First-principles data

formula; case; method; remark; log10 γ (γ = reaction probability per collision) at 250 °C
clean W(110) surface; "reaction Hf(NMe2)4 → C8H23HfN4* + H* (by C-H scission; Hf(NMe2)4 = tetrakis(dimethylamido)hafnium) at a full inhibitor layer of CF3COOH (bound by CF3COOH → C2OF3* + O* + ½ H2; 3.4 per nm²), less one molecule per cell,, 1.48 nm² surface unit cell, gas-phase pressure of 10 Pa"; transition-state theory on optB88-vdW//r2SCAN+rVV10; "not checked against measurements; with estimated vibrations"; 0.0
bare TiN(100) surface; "reaction [C4H9S]* + Ru(EtCp)(dmpd) → dmpd* + [C4H9S]Ru(EtCp) (Ru(EtCp)(dmpd) = (2,4-dimethylpentadienyl)(ethylcyclopentadienyl)ruthenium) at a full inhibitor layer of butanethiol (bound by BuSH → C4H9S* + ½ H2; 5.6 per nm²), less one molecule per cell,, 1.78 nm² surface unit cell, gas-phase pressure of 10 Pa"; transition-state theory on optB88-vdW//r2SCAN+rVV10; "not checked against measurements; from a constrained structure, not a true saddle; the reference layer relaxed to a lower form; with estimated vibrations"; -55.0